## monolayer ZrSe$_2$/WSi$_2$(110)
r²SCAN+rVV10 results
unrelaxed W$_{sep}$: 0.942 J m⁻²
monolayer–substrate separation: 2.665 angstrom
WF of the contact: 4.294 eV
change in vacuum level upon adsorption of the 2D material: 0.757 eV

## trigonal Te(10-10)/cubic HfO$_2$(110) heterojunction
r²SCAN+rVV10 with HSE06 band edges results
hole barrier from Te into HfO$_2$: 1.92 eV
electron barrier from HfO$_2$ into Te: -3.10 eV